Zr3Zn2Sn [P4/mmm] by rev-vdW-DF2 => N(E) within ~0.4 eV of E$_{F}$ 0.773 states/eV per atom
Nb3FeRh2 [P4/mmm] by DFT-r2SCAN (remark: doubtful) => polycrystalline shear modulus in the Voigt-Reuss-Hill approximation 53.40 GPa, Hill-averaged Young's modulus 147.7 GPa, C$_{11}$ 306.4 GPa, C$_{12}$ 138.7 GPa, C$_{13}$ 180.0 GPa, C$_{33}$ 279.0 GPa